DFT results

[r2SCAN+rVV10] isolated Re adatom on Ag(111): distance to the nearest Ag atom (at the easiest hop's saddle) = 2.66 Å, height above the clean surface's outermost atom (at the easiest hop's saddle) = 2.04 Å, Bader charge (at the easiest hop's saddle) = 0.21 e, magnitude of its Hirshfeld spin moment (at the easiest hop's saddle) = 4.44 μB